{"compound": "Y3N", "space_group": "R-3c", "method": "DFT-PBEsol", "calculated VBM–CBM gap [eV]": 0.00}
{"compound": "delafossite CuInO2", "space_group": "R-3m", "system": "-1.5% uniaxial strain along [11-20]", "method": "HISS", "frequency of the lowest Γ-point optical mode (negative values denote imaginary frequencies) [1/cm]": 128.3}
{"compound": "PtPd2Tl", "space_group": "C2/m", "method": "rVV10", "mean density of states in a window of roughly ±0.4 eV centred on E_F [states/eV per atom]": 0.832}
{"compound": "In4AsP3", "space_group": "Cm", "method": "DFT-HSE06", "calculated VBM–CBM gap [eV]": 1.17}